optB88-vdW//rev-vdW-DF2 run on cyclo[C(CH2CH3)CH2CH2CH2CH2]_ads → cyclo[C(CH2CH3)CH2CH2CH2CH]_ads + H_ads at the ruthenium (0001) surface (remark: not checked against measurements) finished: ΔrE for separately adsorbed species = -0.65 eV
HSEsol run on zinc monoxide, Bi_{Zn}, most favourable atomic arrangement for each defect charge (remark: not checked against measurements) finished: ε(3+/2+) − Ev = 0.01 eV, pressure coefficient of the (+3/+2) transition level relative to the valence band maximum = -35 meV/GPa, pressure coefficient of the depth of the (+3/+2) charge transition level below the conduction band edge = 50 meV/GPa
r2SCAN meta-GGA run on amorphous In-Ga oxide (In:Ga = 1:5), O atom (bonded to 3 Ga; 2.54 Å from the defect) at an O vacancy holding one H (charge +1; as H on metal; the missing O was bonded to 3 Ga; nearest metals Ga at 1.8 Å, Ga at 1.8 Å, Ga at 2.2 Å, Ga at 3.5 Å and Ga at 3.9 Å) (remark: not checked against measurements; a learned potential made the glass; without the cell's charged background, about 0.2 eV higher per unit of positive charge; with the core hole its sign may differ) finished: initial-state contribution to the O 1s binding energy shift from the average over O atoms in the defect-free film = 1.24 eV, O 1s binding energy shift in the initial-state approximation, relative to the same atom without the defect = 0.47 eV
r²SCAN on HSE06 geometries run on alpha-quartz silicon(IV) oxide in P3_221, Au_{Si}, charge 0, spin 1/2, about C1 symmetry, nucleus: O with 2 Si at 1.61 to 1.62 Å, 6.05 Å from the atom with the most spin finished: e²qQ/h for ¹⁷O = -4.53 MHz, spin density integrated over the atom's Voronoi cell = 0.032 electrons